Simulation summary

compound	symmetry	case	theory	average surface stress (f_xx + f_yy)/2 (positive in tension) [N/m]
tetragonal AgHg2InSe4	I-42m, tetragonal	(110) face, a half-occupied layer of Hg2Se2 termination above AgInSe2	r²SCAN+rVV10	0.4
Sr2Nb2O7	Cmc21	(010) surface, ending in O over Sr, O and Nb	DFT (r2SCAN)	0.1